Calculated properties

Within HSE06 ΔSCF on r2SCAN geometries, an O atom (of a hydroxyl; neighbours Ga at 1.88 Å (which has 4 O), Zn at 2.03 Å (4 O); H at 0.985 Å; 0.99 Å from the defect) at interstitial H (charge -1; as a hydroxyl; nearest metals Zn at 2.2 Å, Zn at 2.4 Å, Ga at 2.4 Å, Zn at 2.7 Å and Zn at 2.8 Å) in amorphous In-Ga-Zn oxide (In:Ga:Zn = 1:3:6) (remark: a learned potential made the glass; metals trap two of the electrons, and in HSE06 such forms are almost never as stable as charge +1; includes a lasting rearrangement of the glass; without the cell's charged background, about 0.2 eV higher per unit of positive charge) is found to have a core-level O 1s binding-energy shift (relative to its element's mean in the defect-free film) of 1.74 eV.